DFT results

CoNiSi2 in Pmn21, No. 31 | PBEsol (remark: doubtful: it includes the strain energy of another functional's geometry) | formation energy: -0.6 eV/atom
AlC2InTi6 in P4/mmm, No. 123 | LDA (remark: doubtful: the average over energy may be far from the value at the Fermi level itself, and can even change the other way) | DOS near EF (about ±0.4 eV): 0.674 states/eV per atom
Ge2O8SiSn in Pm, No. 6 | r2SCAN | electron effective mass: 0.28 m_0
NbS2Te2Zr in P2/m, No. 10, two-dimensional (2D) nanosheet, layer count 1 | r2SCAN+D3(BJ) | cleaving energy: 0.4 J m-2